Computed values

LiSi3P3 [Pmc2_1] was studied in a photovoltaic cell's simulation (drift-diffusion, with HSE06's gap and AMSET on r2SCAN's bands), where its cell efficiency under the laser at 520 nm equals 32.8 %, its fill factor under the laser at 520 nm equals 77 %, its short-circuit current per watt under the laser at 520 nm equals 406 mA/W and its open-circuit voltage under the laser at 520 nm equals 1.05 V.